At the r2SCAN level, monoclinic NaFeO5S (space group #15) shows a net moment of 0.00 μB per atom.
At the r2SCAN level, Rh4CuAl3 (space group P4/mmm) shows a net moment of 0.00 μB per atom.
According to r2SCAN+rVV10, Na2RuIrO6 (space group P21/c) has a net moment of 0.01 μB per atom.
At the r2SCAN level, monoclinic Ag2Lu2CaS5 (space group #12) shows a net moment of 0.00 μB per atom.
At the HSE06 level, orthorhombic BeLi2P4O12 (space group #20) shows a net moment of 0.00 μB per atom.
According to r2SCAN, hexagonal NiFeSi (space group #189) has a net moment of 0.00 μB per atom.
At the r2SCAN+U level, orthorhombic FeNiLiO3 (space group #44) shows a net moment of 0.00 μB per atom.
At the PBE level, tetragonal Sb2O6S (space group #122) shows a net moment of 0.00 μB per atom.